First-principles data

| Crystal | Space group | Case | Theory | Remark | Defect formation enthalpy ΔH<sub>f</sub> [eV] |
|---|---|---|---|---|---|
| CaCu<sub>3</sub>S<sub>3</sub> | R-3, No. 148 | neutral vacant S site, 28-atom cell, from the pure elements | r2SCAN meta-GGA | - | 1.97 |
| Mn<sub>3</sub>AlB<sub>4</sub> | Pmmm, No. 47 | neutral vacant B site (3-fold site), 32-atom cell, from the pure elements | r2SCAN meta-GGA | doubtful: the cell may not be fully relaxed | 0.99 |